First-principles data

atomic Si adsorbed on Ru(0001) precovered with 12.6 Si per nm², 1.59 nm² cell | rev-vdW-DF2 (remark: the layer has a lower arrangement that the search missed; the search may have missed a lower arrangement of the layer) | nearest-neighbor distance from adsorbate Si to surface Si 2.35 angstrom | nearest-neighbour Si_ads–Ru_surf distance 2.78 angstrom
reaction Hf(CH3O)(MeCp)2(CH3)(NH2)* + H* → Hf(CH3O)(MeCp)2(NH2)* + CH4* on Hf/N-terminated HfN(100) | harmonic transition-state theory on r2SCAN+rVV10//rev-vdW-DF2 (remark: the same calculation in rev-vdW-DF2 missed its lab check on barriers; a lower path, on which other bonds change too, may exist; further bonds break past the saddle) | common logarithm of the rate constant of the forward reaction in s⁻¹ per site, at 200 °C and unit coverages -10.8 | common logarithm of the rate constant of the forward reaction in s⁻¹ per site, at 300 °C and unit coverages -6.6 | common logarithm of the rate constant of the forward reaction in s⁻¹ per site, at 400 °C and unit coverages -3.7 | log10 of the backward rate constant in site⁻¹ s⁻¹ at 300 °C and unit coverages -13.0
elementary step MoOCl₄* → MoCl₄* + O* on the Si termination of Mo₃Si(110) at 7.4 nm⁻² Cl precoverage, in-plane cell area 1.35 nm² | rev-vdW-DF2 (remark: this method missed its lab check on clean surfaces' barriers; the layer rearranges into a higher form than its reference, and a lower one may exist; any barrier to entering the layer is left out) | transition-state energy relative to the gas-phase reactant 0.10 eV
Ge at the Σ5 (001) twist grain boundary in fcc Cu, one segregated atom for every 0.64 nm² of boundary | PBEsol (remark: the same calculation in r2SCAN missed its lab check) | solute binding energy at the most stable site relative to a substitutional site in bulk Cu, negative if bound -0.25 eV
InAlP₂:Mg (P-4m2, [Mg] = 6.8×10²⁰ cm⁻³, 6.25% of Al sites), neutral dopants arranged periodically in an ordered alloy, fixed undoped r2SCAN cell, without spin-orbit interaction | r2SCAN (remark: not checked against measurements) | energy of the conduction valley at 0.21 of the way from Γ to Z relative to the band edge in the undoped host 0.133 eV | Δ(E_valley − E_CBM) on doping for the conduction valley at fraction 0.21 from Γ toward Z 0.001 eV | separation of the R conduction valley above the conduction band edge in the pristine host 0.264 eV | doped-minus-undoped energy of the conduction valley at R relative to the conduction band edge -0.017 eV
a shorted capacitor of polar (Pca21) HfO2 (111) between Ru(0001) electrodes, 6 cation planes thick, hcp Ru strained to fit the film, abrupt single-domain model, polarization counted from cubic fluorite, with 1/2 O added and 1/2 H added for each outermost cation at its top interface, polarized away from the top interface | PBEsol on r2SCAN+rVV10 geometries (remark: not checked against measurements) | Ez in the film (+z along the out-of-plane polarization) -1.2 MV/cm
SiO₂(101) (α-cristobalite, 4.9 single silanols/nm²), band of the C-C stretch of CH2 bonded to two C (mixed with the bend of CH bonded to two C and Ir; 2 modes per cell) at the reacting site after the step O-H* + Ir(MeCp)(chd) → O-Ir(chd)* + MeCpH (chd = 1,3-cyclohexadiene), in-plane cell area of 1.6 nm² | PBEsol (remark: not checked against measurements; the product may have lower forms; rough, from few k-points) | per-cell infrared absorption intensity summed over x and y in the surface plane 20 km/mol
a-InGaO (In:Ga = 1:5), O atom (bonded to 2 In and 1 Ga at 1.80 to 2.15 Å), quenched structure 3, no defects | r2SCAN (remark: such values missed their lab check; a learned potential made the glass) | ¹⁷O NMR quadrupolar coupling parameter C_Q 5.13 MHz | asymmetry parameter η of the electric field gradient tensor 0.80